IrHf$_2$Si$_2$ (No. 71), (1 0 0)-oriented surface, 5.6-Å-thick slab
functional: r²SCAN
electronic density of states near the Fermi level (within about 0.2 eV): 0.606 states/eV per atom

Cu$_2$PdPt (No. 225), (1 1 0)-oriented surface, 6.3-Å-thick slab
functional: HSE
remark: doubtful
electronic density of states near the Fermi level (within about 0.2 eV): 0.531 states/eV per atom

arsenic (As) (No. 164)
functional: r2SCAN+D3(BJ)
electronic density of states near the Fermi level (within about 0.2 eV): 0.112 states/eV per atom

NbLi$_2$F$_6$ (No. 162), (11$\bar{2}$0)-oriented surface, 9.9-Å-thick slab
functional: r2SCAN+rVV10
electronic density of states near the Fermi level (within about 0.2 eV): 1.140 states/eV per atom